[r²SCAN] BiCdZnO2(PO4) (Pnma): crystallographic density Dx = 6.49 g/cm³, E_coh = 4.38 eV per atom
[r²SCAN] Zr2Ge3 (Pmmn): crystallographic density Dx = 7.17 g/cm³, ΔE vs. competing phases = 28 meV per atom, E_coh = 5.30 eV per atom, Fermi-level density of states = 0.30 per eV per atom
[LAK] Cs3Zn3BiP2 (Cmcm): crystallographic density Dx = 4.82 g/cm³
[r²SCAN] Cu2MgZrO4 (P2/m): crystallographic density Dx = 5.05 g/cm³, ΔE vs. competing phases = 68 meV per atom, E_coh = 5.59 eV per atom
[r2SCAN+rVV10] Hf2O2SeS (P4mm): crystallographic density Dx = 9.88 g/cm³, ΔE vs. competing phases = 64 meV per atom, E_coh = 6.86 eV per atom
[r2SCAN+U] V2SiO5 (Fddd): crystallographic density Dx = 3.88 g/cm³, ΔE vs. competing phases = -11 meV per atom
[r²SCAN] GdAgMg14Se16 (Fmm2): crystallographic density Dx = 4.60 g/cm³, ΔE vs. competing phases = 147 meV per atom
[r²SCAN] V11S16 (P-1): crystallographic density Dx = 3.87 g/cm³, ΔE vs. competing phases = 5 meV per atom, E_coh = 4.90 eV per atom, Fermi-level density of states = 0.19 per eV per atom